- rhombohedral BaLa2Ir in R-3m, ε_biax = +1% in the (0001) plane: hybrid DFT (HSE06) (remark: doubtful) Fermi-surface average of vF 3.526 10⁵ m/s
- cubic RuCu in Pm-3m: optB88-vdW E_f 0.46 eV per atom
- Fe3CoNi4 in C2/m, on the lattice of Fe3CoPd4: DFT (PBEsol) average distance from each atom to its closest neighbor 2.613 Å, mean distance between the nickel site and the 12 closest atoms 2.643 Å
- trigonal SnTi2SSe5 in P3m1: r2SCAN+rVV10 E_f -1.03 eV per atom